Simulation summary

Within PBEsol, V2TaCrNb2C6 (space group C2, #5) (remark: not the ground state) is found to have a volume per atom of 10 Å3/atom.